First-principles data

We ran PBE on KAgSiF6 (F-43m) and found that its Poisson's ratio (Hill average) is 0.384, its longitudinal speed of sound in a polycrystal is 3.998 km/s, its transverse speed of sound in a polycrystal is 1.734 km/s and its elastic Debye temperature is 229.9 K.

When CsPbI3 (Pm-3m) (on the lattice of CsPbBr3) is calculated with PBE, the Poisson's ratio (Hill average) is 0.356.

When zinc-blende InP is calculated with PBEsol, the Poisson's ratio (Hill average) is 0.291, the Vickers hardness (empirical estimate) is 4.887 GPa, the longitudinal speed of sound in a polycrystal is 4.801 km/s, the transverse speed of sound in a polycrystal is 2.605 km/s and the elastic Debye temperature is 294.5 K. Experiment gives it a Poisson's ratio of 0.36, a Vickers hardness of 4.35 GPa (sphalerite, 50 g load), a longitudinal speed of sound of 4.99 km/s, a transverse speed of sound of 3.103 km/s (zincblende, 300 K, one of two shear modes) and a Debye temperature of 422 K (300 K, calorimetric).

When AlF3 (Pm-3m) is calculated with PBE, the Poisson's ratio (Hill average) is 0.246, the longitudinal speed of sound in a polycrystal is 8.887 km/s, the transverse speed of sound in a polycrystal is 5.156 km/s and the elastic Debye temperature is 739.6 K.

We ran PBE on Cs2PbF6 (Fm-3m) and found that its Poisson's ratio (Hill average) is 0.335, its longitudinal speed of sound in a polycrystal is 1.957 km/s, its transverse speed of sound in a polycrystal is 0.976 km/s and its elastic Debye temperature is 113.5 K.

We ran LDA on antiperovskite Sc3BPb and found that its Poisson's ratio (Hill average) is 0.175, its longitudinal speed of sound in a polycrystal is 5.538 km/s, its transverse speed of sound in a polycrystal is 3.477 km/s and its elastic Debye temperature is 426.5 K.

When zinc-blende CdS (F-43m) is calculated with PBEsol, the Poisson's ratio (Hill average) is 0.368, the longitudinal speed of sound in a polycrystal is 4.201 km/s, the transverse speed of sound in a polycrystal is 1.917 km/s and the elastic Debye temperature is 220.5 K. Experiment gives CdS (hexagonal, P63mc) a Poisson's ratio of 0.38 (polycrystal, 293 K) and a Debye temperature of 215 K. Experiment gives CdS (hexagonal, point group 6mm, P63mc) a longitudinal speed of sound of 4500 m/s (single crystal, extensional mode) and a transverse speed of sound of 1800 m/s (single crystal, shear mode).

We ran PBEsol on GeSe (Fm-3m) (lattice parameters set to SnSe values) and found that its Poisson's ratio (Hill average) is 0.082, its longitudinal speed of sound in a polycrystal is 3.712 km/s, its transverse speed of sound in a polycrystal is 2.504 km/s and its elastic Debye temperature is 273.7 K.

When B1 InN is calculated with r2SCAN, the Poisson's ratio (Hill average) is 0.256, the longitudinal speed of sound in a polycrystal is 6.282 km/s, the transverse speed of sound in a polycrystal is 3.599 km/s and the elastic Debye temperature is 511.3 K. When InN (wurtzite, P63mc) is measured, the Debye temperature is 660 K (calorimetric, calorimetry).

We ran AM05 on rock-salt SrS (Fm-3m) and found that its Poisson's ratio (Hill average) is 0.228, its longitudinal speed of sound in a polycrystal is 5.090 km/s, its transverse speed of sound in a polycrystal is 3.022 km/s and its elastic Debye temperature is 331.9 K.

We ran LDA on NaCu2 (Fd-3m) (lattice parameters set to NaAg2 values) and found that its Poisson's ratio (Hill average) is -0.003, its longitudinal speed of sound in a polycrystal is 2.883 km/s, its transverse speed of sound in a polycrystal is 2.042 km/s and its elastic Debye temperature is 245.2 K.

We ran r2SCAN on IrBi3 (Im-3) and found that its Poisson's ratio (Hill average) is 0.268, its longitudinal speed of sound in a polycrystal is 3.534 km/s, its transverse speed of sound in a polycrystal is 1.990 km/s and its elastic Debye temperature is 215.1 K.

When SnSiO4 (F-43m) is calculated with revPBE, the Poisson's ratio (Hill average) is 0.424, the longitudinal speed of sound in a polycrystal is 6.827 km/s, the transverse speed of sound in a polycrystal is 2.478 km/s and the elastic Debye temperature is 291.8 K.

When La3Pb (Pm-3m) is calculated with LDA, the Poisson's ratio (Hill average) is 0.288, the longitudinal speed of sound in a polycrystal is 3.093 km/s, the transverse speed of sound in a polycrystal is 1.689 km/s and the elastic Debye temperature is 178.7 K.

When C15 CaPd2 (Fd-3m) is calculated with PBE, the Poisson's ratio (Hill average) is 0.323, the longitudinal speed of sound in a polycrystal is 4.452 km/s, the transverse speed of sound in a polycrystal is 2.276 km/s and the elastic Debye temperature is 282.9 K.

When YPdSb (F-43m) (lattice parameters set to YNiSb values) is calculated with PBEsol, the Poisson's ratio (Hill average) is 0.325, the longitudinal speed of sound in a polycrystal is 5.394 km/s, the transverse speed of sound in a polycrystal is 2.748 km/s and the elastic Debye temperature is 334.7 K.